DFT results

[PBEsol+D3] LiSb3O4Br2 [Amm2, No. 38]: V/N = 17.0 Å³/atom
[hybrid DFT (HSE06)] BaSr2Mg2O5 [C2/m, No. 12]: V/N = 14.8 Å³/atom
[vdW-DF2] InAl3N3P [Amm2, No. 38]: V/N = 14.7 Å³/atom
[mBEEF] HfPt3B [Pm-3m, No. 221]: V/N = 14.8 Å³/atom
[DFT (r2SCAN)] RhPd [P3m1, No. 156]: V/N = 14.3 Å³/atom
[hybrid DFT (HSE06)] SnPb3CGe3 [P3m1, No. 156]: V/N = 27.3 Å³/atom
[AM05] ScMgAu2 [P4/mmm]: V/N = 18.3 Å³/atom
[DFT (r2SCAN)] Li2TaBiO6 [R3, No. 146]: V/N = 11.0 Å³/atom